Calculated properties

When a surface Ni atom (bonded to H and 4 Si, and to Si of the adsorbate; 0.1 Å above the adsorbate-free surface's top heavy atom) beside reacted SiH2 (split into SiH (on Ni and Si) and H (on Ni)) on pristine NiSi(010) in the Pnma setting with b as the smallest lattice parameter (coverage 0.89 per nm²) is calculated with RPBE ΔSCF on r2SCAN+rVV10 geometries (remark: its lab check passed, but had no case like this; the thin slab distorts; the surface is metastable, as it has a lower form; other products may be lower), the E$_B$(Ni 2p3/2) − E$_B$(substrate Ni 2p3/2) is -0.23 eV.